a single Cu adatom at an A step (with a square microfacet), with Mg in every second site of its edge, of Cu(111) was studied in RPBE (remark: the adatom is metastable, as it's lower once it enters or rearranges the surface; the added element's arrangement is assumed), where its adsorption energy difference between the foot of the step and the terrace (step minus terrace, negative if the step is favored) equals -0.467 eV.